Computed values

Task: estimate the r2SCAN+U result for Pu3NaCs2O12 in R-3m.
Answer: size of the spin moment per plutonium atom with spin-orbit interaction included 1.00 μ_B and total spin moment (SOC included) 0.97 μB per formula unit

Task: estimate the r2SCAN+rVV10 result for C3F4 in Pbcn.
Answer: C 2p orbital occupancy per atom 2.1, DOS-weighted average of E − E_VBM over occupied C 2p states -4.47 eV, F 2p orbital occupancy per atom 5.3 and DOS-weighted average of E − E_VBM over occupied F 2p states -5.07 eV